Computed values

monoclinic TiSnS4 (space group C2/m), nanosheet, 1L nanosheet; optB86b-vdW; D(E) averaged from about 0.2 eV below to about 0.2 eV above EF 0.129 states/eV per atom
tetragonal InAl3As4 (space group I-42m); r²SCAN; mean atomic volume 24.1 Å^3/atom
monoclinic Hf2Ta3 (space group C2/m), (100) surface, 6.9-Å-thick slab; LDA; surface formation energy 2.12 J m⁻²
trigonal Sn3N4 (space group P31c), aluminum dopant on a tin site (site 1 of 2), 1 of 12 replaced; GGA-PBEsol; lattice parameter a 9.045 Å; lattice parameter c 6.524 Å; average bond length at the dopant site (4 nearest neighbors) 1.887 Å; lattice volume change on a per-atom basis -2.280 %
rhombohedral AgPd3Zn4 (space group R-3m); GGA-PBE; mean atomic volume 15.1 Å^3/atom
rhombohedral Sb2SeTe2 (space group R3m), nanosheet, 3 ML; r²SCAN+rVV10 (remark: doubtful); electron affinity (EA) 4.00 eV
hexagonal Na2ThF6 (space group P-62m), (10-10) surface, 20.7-Å-thick slab; r²SCAN; surface formation energy 0.32 J m⁻²
orthorhombic CoPtNi (space group Imm2); GGA-PBE (remark: doubtful: it includes the strain energy of another functional's geometry); ΔEf -0.06 eV atom⁻¹
rock-salt InAs (space group Fm-3m), (001) surface, 17.3 Å film; LDA; work function Φ 4.83 eV; vs expt.: InAs (F-43m): work function = 5.07 eV
WMoSSe3 (space group P3m1); PBE+D3(BJ); lattice parameter a 3.244 Å; lattice parameter c 25.17 Å
trigonal TiTaTe4 (space group P-3m1), hafnium dopant on a titanium site, 1 of 4 replaced; TPSS; D(E) averaged from about 0.4 eV below to about 0.4 eV above EF 0.531 states/eV per atom
tetragonal HfSnO4 (space group P-4m2); r²SCAN; lattice parameter a 3.560 Å; lattice parameter c 5.324 Å
SnPtTeSSe2, nanosheet; GGA-PBE (remark: doubtful); electron affinity (EA) 4.39 eV
hexagonal ScGa3C3 (space group P-6m2), (11-20) surface, 5.1-Å-thick slab; r²SCAN+D3(BJ) (remark: doubtful: it includes the strain energy of another functional's geometry); surface formation energy 0.96 J m⁻²
InGaAs2 (space group P3m1), neutral As-on-In antisite (site 2 of 2), 32-atom cell, from the pure elements; GGA-PBE; defect formation enthalpy ΔHf 1.34 eV
trigonal In2GaPAs2 (space group P3m1), (11-20) surface, 8.4-Å-thick slab; GGA-PBE; surface formation energy 0.48 J m⁻²
tetragonal CaCo2As2 (space group I4/mmm); PET-OMat-S (machine-learned potential); ΔEf -0.60 eV atom⁻¹
In (space group Im-3m), (110) surface, 5.4 Å film; LDA; surface formation energy 0.48 J m⁻²; vs expt.: In (I4/mmm): mean surface energy = 0.674 J/m² (high temperature, near melting point)
trigonal In3Al3SbP2As3 (space group P31m), (10-10) surface, 18.6-Å-thick slab; HSE06@PBE; calculated energy gap 1.65 eV
AuBe5-type LuCu5, neutral missing lutetium atom, lutetium-rich, 24 atoms/cell; PET-OMat-S (machine-learned potential); defect formation enthalpy ΔHf 3.23 eV
SnSi13 (space group R3); r²SCAN; lattice parameter a 10.32 Å; lattice parameter c 9.560 Å
chalcopyrite CuAlSe2 (space group I-42d); PBE0; calculated energy gap 2.66 eV; vs expt.: band gap = 2.7 eV (chalcopyrite, direct)
monoclinic YScGa4N6 (space group Cm); AM05 (remark: doubtful: it includes the strain energy of another functional's geometry); ΔEf -1.00 eV atom⁻¹
cubic RuRhGa2 (space group Fm-3m); GGA-PBEsol; D(E) averaged from about 0.4 eV below to about 0.4 eV above EF 0.343 states/eV per atom
Ga2TeSe (space group P-6m2), neutral Se interstitial, 32-atom cell, from the pure elements; SevenNet-l3i5 (machine-learned potential) (remark: doubtful: it includes the strain energy of another functional's geometry); defect formation enthalpy ΔHf 1.58 eV
orthorhombic BaPb (space group Cmcm); GGA-PBEsol; ΔEf -0.62 eV atom⁻¹; vs expt.: formation enthalpy = -150 kJ/mol
trigonal NbSi2 (space group P3_212), neutral oxygen interstitial, niobium-rich, 27 atoms/cell; SevenNet-l3i5 (machine-learned potential); defect formation enthalpy ΔHf 0.34 eV
Pd2GeSi (space group Pmma), (100) surface, 9.8 Å film; GGA-PBE; work function Φ 4.64 eV
Mg6SbAs3 (space group Cm), neutral O interstitial, 30-atom cell, from the pure elements; GGA-PBE; defect formation enthalpy ΔHf -3.16 eV
trigonal Cd2Be2S3Te (space group P3m1), (11-20) surface, 3.9-Å-thick slab; GGA-PBE; VBM depth below vacuum 6.03 eV
cubic CoCuAl (space group F-43m), (110) surface, 7.7-Å-thick slab; LDA; D(E) averaged from about 0.2 eV below to about 0.2 eV above EF 0.950 states/eV per atom; spin polarisation near the Fermi level -64.82 %; maximum site-projected spin moment 1.562 μ_B
monoclinic AuAg2 (space group Cm), neutral missing gold atom (site 2 of 4), 36-atom supercell; GGA-PBEsol; avg. 1NN radial relaxation around the defect (+ outward, − inward) -0.043 Å; maximum host-atom displacement 0.047 Å